{"compound": "rhombohedral AlIn4As4Sb", "space_group": "No. 160", "method": "GGA-PBEsol", "lowest Γ-point phonon frequency excluding acoustic modes (imaginary reported as negative) [1/cm]": 30.23}
{"compound": "monoclinic Al2Ga3N4P", "space_group": "No. 8", "system": "+1% equibiaxial strain in (010)", "method": "PET-OMat-S (machine-learned potential)", "lowest Γ-point phonon frequency excluding acoustic modes (imaginary reported as negative) [1/cm]": 109.5}
{"compound": "hexagonal diamond Si", "space_group": "P63/mmc", "system": "+3% shear strain between [1-100] and [0001]", "method": "DFT-LDA", "lowest Γ-point phonon frequency excluding acoustic modes (imaginary reported as negative) [1/cm]": 93.78}
{"compound": "monoclinic Bi3Sr6IBr2", "space_group": "No. 12", "system": "+3% equibiaxial strain in (001)", "method": "GGA-PBEsol", "lowest Γ-point phonon frequency excluding acoustic modes (imaginary reported as negative) [1/cm]": 19.53}
{"compound": "CuScTe2", "space_group": "R3m", "method": "GGA-PBEsol", "lowest Γ-point phonon frequency excluding acoustic modes (imaginary reported as negative) [1/cm]": 20.46}
{"compound": "rhombohedral Cs2H6GeO6", "space_group": "No. 148", "method": "GGA-PBEsol", "lowest Γ-point phonon frequency excluding acoustic modes (imaginary reported as negative) [1/cm]": 56.19, "one-third of the trace of the high-frequency dielectric tensor": 2.868, "directionally averaged long-wavelength refractive index": 1.694, "signed birefringence (nε − nω)": 0.023}
{"compound": "orthorhombic ordered Sn0.125Ge0.125Si0.75", "space_group": "No. 25", "system": "external pressure of 1 GPa", "method": "HSE", "lowest Γ-point phonon frequency excluding acoustic modes (imaginary reported as negative) [1/cm]": 77.21}
{"compound": "Ir2PtNi", "space_group": "I-4m2", "system": "-0.75% biaxial strain in the (001) plane", "method": "r²SCAN", "lowest Γ-point phonon frequency excluding acoustic modes (imaginary reported as negative) [1/cm]": 138.2}
{"compound": "tetragonal LaTeBr", "space_group": "No. 129", "system": "at the lattice parameters of LaTeCl", "method": "PET-OMAD-S (machine-learned potential)", "lowest Γ-point phonon frequency excluding acoustic modes (imaginary reported as negative) [1/cm]": 45.31}
{"compound": "monoclinic Cr2Ti2C3", "space_group": "No. 12", "method": "r²SCAN", "lowest Γ-point phonon frequency excluding acoustic modes (imaginary reported as negative) [1/cm]": 214.1}
{"compound": "GaPSSe3", "space_group": "P1", "system": "on the lattice of GaAsSSe3", "method": "HSE", "lowest Γ-point phonon frequency excluding acoustic modes (imaginary reported as negative) [1/cm]": 53.88}
{"compound": "K3OI", "space_group": "Pm-3m", "method": "SevenNet-0 (machine-learned potential)", "lowest Γ-point phonon frequency excluding acoustic modes (imaginary reported as negative) [1/cm]": 64.11}
{"compound": "rhombohedral BiAuS2", "space_group": "No. 166", "system": "-0.75% equibiaxial strain in (0001)", "method": "HSE", "lowest Γ-point phonon frequency excluding acoustic modes (imaginary reported as negative) [1/cm]": 37.93}
{"compound": "rhombohedral Cd4HgSeTe4", "space_group": "No. 160", "system": "-0.75% equibiaxial strain in (0001)", "method": "r²SCAN", "lowest Γ-point phonon frequency excluding acoustic modes (imaginary reported as negative) [1/cm]": 17.61}
{"compound": "tetragonal Ni2TiZrGe4", "space_group": "No. 99", "system": "external pressure of 5 GPa", "method": "GGA-PBEsol", "lowest Γ-point phonon frequency excluding acoustic modes (imaginary reported as negative) [1/cm]": 102.9}
{"compound": "YPd2Sn", "space_group": "Fm-3m", "method": "SOGGA", "lowest Γ-point phonon frequency excluding acoustic modes (imaginary reported as negative) [1/cm]": 69.90}